Computed values

Task: estimate the HSE result for Ti3MoCN3 (space group Pmm2) (remark: doubtful: it includes the strain energy of another functional's geometry).
Answer: E_f -1.3 eV/atom

Task: estimate the GGA-PBEsol result for InAlP2 (space group P-4m2) (at 2 GPa).
Answer: atomic volume 22 Å³ per atom

Q: What does PET-OMAD-S (machine-learned potential) give for LuMo5 (space group P4/mmm) (-0.5% uniaxial strain along [100]) (remark: without LO-TO splitting)?
A: The top zone-centre optical mode is 250 cm^-1.

Q: What does r²SCAN give for Ba2CuAgCd2S5 (space group Cm) (+1.5% (001) biaxial strain)?
A: The computed electronic band gap is 1.3 eV.

Task: estimate the HSE12 result for MgCd3O4 (space group P-43m).
Answer: computed electronic band gap 2.3 eV

Task: estimate the PET-OMAD-S (machine-learned potential) result for the W-Ru-Cu compound W2Ru5Cu (space group Amm2).
Answer: bulk modulus B_0 296 GPa

Task: estimate the SG4 result for LaYO2H2 (space group P-4m2) (1 + 1 superlattice).
Answer: static relative permittivity 17

Task: estimate the MACE-MPA-0 (machine-learned potential) result for TiPdCu2 (space group Pmmn).
Answer: atomic volume 14 Å³ per atom

Task: estimate the r²SCAN result for strontium zinc oxide (Sr3ZnO) (space group Pm-3m).
Answer: mass density 4.165 g/cm³, avg. NN distance r_NN 2.793 Å, unit-cell parameter a 5.158 Å and average distance from the Sr site to its 2 nearest neighbors 2.579 Å

Task: estimate the GGA-PBEsol result for barium vanadium nickel arsenide (BaVNiAs2) (space group I-4m2).
Answer: bulk modulus B_0 73 GPa

Task: estimate the HSE result for Mg2Bi2AsP (space group C2).
Answer: E_f -0.2 eV/atom

Q: What does LDA give for the Hf-Pd-Au compound Hf2PdAu3 (space group P4mm)?
A: The DOS near E_F (about ±0.2 eV) is 0.299 states/eV per atom.

Task: estimate the r²SCAN result for the Mg-Ni-In compound MgNi2In (space group P4/mmm).
Answer: atomic volume 14 Å³ per atom

Task: estimate the HSE12 result for VWS2Te2 (space group P3m1).
Answer: computed electronic band gap 0.0 eV

Q: What does HSE give for the Zr-In compound Zr2In (space group P6_3/mmc)?
A: The DOS near E_F (about ±0.2 eV) is 0.848 states/eV per atom, the Voigt–Reuss–Hill shear modulus is 52.52 GPa, the polycrystalline Young's modulus (Hill) is 135.2 GPa, the elastic stiffness c11 is 180.3 GPa, the elastic stiffness c12 is 100.1 GPa and the elastic stiffness c13 is 45.29 GPa.

Q: What does rev-vdW-DF2 give for Ba3SrTa2O9 (space group P-3m1) (+2.4% biaxial strain in the (10-10) plane, other dimensions held)?
A: The computed electronic band gap is 3.5 eV.